Within HSE06 ΔSCF on r2SCAN geometries, an O atom (of a hydroxyl; neighbours Ga at 2.12 Å (which has 6 O), In at 2.18 Å (6 O), In at 2.33 Å (6 O); H at 0.978 Å; 0.98 Å from the defect) at interstitial H (charge +1; as a hydroxyl; nearest metals In at 2.6 Å, In at 2.8 Å, Ga at 2.8 Å, In at 2.9 Å and Ga at 3.1 Å) in a-In–Ga–Zn–O with cation ratio In:Ga:Zn = 2:1:1 (remark: a learned potential made the glass; without the cell's charged background, about 0.2 eV higher per unit of positive charge) is found to have an O 1s core-level binding energy shift relative to the O average in the defect-free film of 2.10 eV.

Within HSE06-D3(BJ)//r2SCAN+rVV10 with a ωB97M-V cluster correction, the etch step (*O)2SiF2 + CF2(g) → (*O)SiF2-CF2-*O (CF2 inserting into the Si-O back bond; once the site has reacted with 1 HF) on amorphous SiO2 with 4.1 OH per nm² (at a site with one Si that starts bonded to F at 1.57, F at 1.58, O at 1.59 and O at 1.61 Å, whose 1.61 Å bond breaks, 1.45 nm² cell) (remark: r2SCAN+rVV10 missed its lab check on barriers; one patch of a glass that a learned potential made; one site of one small amorphous model; the surface is metastable, as it has a lower form) is found to have an activation energy E$_a$ with respect to the adsorbed reactant state of 0.86 eV, an E(TS) − E(separated reactants) of 0.51 eV and a backward activation energy E$_a$,b of 1.23 eV.

The reaction HfI4 → HfI3* + I* at a full inhibitor layer of 3-hexyne (bound by hexyne → C6H9* + ½ H2; 3.2 per nm²), less one molecule per cell, on bare Ru(0001) slab (1.57 nm² cell, gas at 10 Pa) was studied in transition-state theory on rev-vdW-DF2//r2SCAN+rVV10 (remark: not checked against measurements; from a constrained structure, not a true saddle; the inhibitors move aside, over an unknown barrier; the rate leaves out the wait in a deeper state, so may be far too fast; the top may be a constrained point on the way into the layer; with estimated vibrations), where its base-10 logarithm of the unimolecular rate constant from the adsorbed state in s⁻¹ at 250 °C equals 8.5.

Within RPBE-D3//r2SCAN+rVV10, Hf(OEt)4 adsorbed on Si(100)-(2×1), with one Cl on each dimer atom (coverage 0.42 per nm², intact) (remark: not checked against measurements; counts from the monomer, though the vapour can be largely dimers; at best metastable, as a reacted form is lower in r2SCAN+rVV10) is found to have an E$_{ads}$ (negative for stable adsorption) of -0.58 eV.

Within r2SCAN, 1/2[1-10](110) slip in Al in Fm-3m (remark: not checked against measurements) is found to have an unstable SFE with out-of-plane relaxation only of 640 mJ/m², a fractional slip displacement at the energy maximum, relaxed only along the plane normal of 0.5 and a peak restoring shear stress from the GSFE curve, normal-only relaxation of 7.46 GPa.

Within r2SCAN, (Mg, Ti)-codoped AlN in the rocksalt structure (8.33% and 8.33% of cation sites, respectively) (stress-free, one quasi-random Al40Mg4Ti4N48 cell) (remark: the same calculation in r2SCAN+rVV10 missed its lab check) is found to have an energy relative to the wurtzite phase of 230.8 meV per formula unit.

Within transition-state theory on optB88-vdW//r2SCAN+rVV10, the reaction [C4H9S]* + MoCl5 → Cl* + [C4H9S]MoCl4 at a full inhibitor layer of butanethiol (bound by BuSH + OH* → C4H9S* + H2O; 5.7 per nm²), less one molecule per cell, on wz-CoO(0001) with 5.7 bridging OH nm⁻², as a model of the native oxide on cobalt (1.40 nm² cell, gas at 10 Pa) (remark: not checked against measurements; from a constrained structure, not a true saddle; its electronic state is in doubt; the adsorbed precursor is ionized, so this holds only at about one per cell; the top may be a constrained point on the way into the layer; this method nearly closes the oxide's gap; with estimated vibrations) is found to have an E$_a$(from adsorbed state, 400 °C) in the Arrhenius rate law of 1.45 eV and a base-10 logarithm of the unimolecular rate constant from the adsorbed state in s⁻¹ at 400 °C of 1.3.

N substituting for O at the 180° domain wall on (110) in ferroelectric orthorhombic (Pca2_1) Hf$_{0.5}$Zr$_{0.5}$O$_2$ (with the tetragonal pattern reversed and the polar layers in register, cations ordered in planes that alternate along c, charge -1, defect at (0.25, 0.25, 0.25) of the non-polar parent's cell, 4-fold O site, one defect per 74 Å² of wall, wall moving with oxygen crossing the cation plane) was studied in LDA on r2SCAN+rVV10 geometries (remark: not checked against measurements; depends on the cell's width), where its clean-wall barrier for an equal wall area equals 0.257 eV.

Ni-terminated δ-Ni$_2$Si(100) with Cu substituted for one Si atom 0.6 Å below the surface (axes b < a < c) was studied in r2SCAN+rVV10 on rescaled rev-vdW-DF2 geometries (remark: the same calculation in rev-vdW-DF2 missed its lab check on pure metals), where its segregation energy ΔE$_{seg}$ referenced to a like site 3.5 Å beneath the surface (negative values favour this site) equals 0.41 eV.

An O atom (bonded to 1 In, 1 Ga and 2 Zn; 2.88 Å from the defect) at an O vacancy (charge +2; the missing O was bonded to 1 In, 2 Ga and 1 Zn; nearest metals In at 2.2 Å, Zn at 2.4 Å, Ga at 2.5 Å, Ga at 2.8 Å and In at 3.1 Å) in amorphous InGaZnO4 (cooled at 3 K/ps) was studied in HSE06 on r2SCAN geometries (remark: such values missed their lab check; a learned potential made the glass), where its ¹⁷O QCC (C_Q) equals -1.78 MHz.

gaseous InBr3(thf) (name: tribromo(tetrahydrofuran)indium) was studied in ωB97M-V//ωB97X-D3(BJ), where its In-centred 5s character of the orbital holding the additional electron in the structurally relaxed anion equals 41 %, its Br-centred 4p character of the orbital holding the additional electron in the structurally relaxed anion equals 40 %, its In-centred 5p character of the orbital holding the additional electron in the structurally relaxed anion equals 12 %, its excess-electron orbital weight outside the occupied free-atom shells (relaxed anion) equals 4 % and its root-mean-square radius of the excess electron's orbital at the optimized anion geometry equals 2.5 Å.

Within r2SCAN, an O atom (bonded to 1 In, 1 Ga and 3 Zn; to 1 In, 1 Ga and 2 Zn without the defect; 2.91 Å from the defect) at an O vacancy (charge 0; the missing O was bonded to 1 In, 1 Ga and 2 Zn; nearest metals Ga at 1.7 Å, Zn at 1.7 Å, In at 1.8 Å, Zn at 2.3 Å and In at 3.4 Å) in a-In–Ga–Zn–O with cation ratio In:Ga:Zn = 1:1:2 (remark: such values missed their lab check; a learned potential made the glass) is found to have a ¹⁷O QCC (C_Q) of -1.16 MHz and an electric field gradient asymmetry parameter of 0.62.